According to r2SCAN+rVV10, C16H12N2NiO5 (space group No. 2) has an average electron effective mass of 5.60 m_e.
According to r2SCAN+rVV10, Ta3SeBr6Cl (space group P3m1) has an average electron effective mass of 2.60 m_e.
At the r2SCAN level, intermetallic Pd2GaAl2 (space group No. 164) shows a (ρλ)_max (worst transport axis) of 22.0 ×10⁻¹⁶ Ω m².
At the r2SCAN+rVV10 level, C4H7AgN2O3 (space group No. 20) shows a 4d orbital population per Ag atom (occupied states) of 9.8, a centre of gravity of the occupied Ag 4d states with respect to the top of the valence band of -2.20 eV, a 2p orbital population per C atom (occupied states) of 2.2, a centre of gravity of the occupied C 2p states with respect to the top of the valence band of -5.90 eV, a 2p orbital population per O atom (occupied states) of 4.7 and a centre of gravity of the occupied O 2p states with respect to the top of the valence band of -3.63 eV.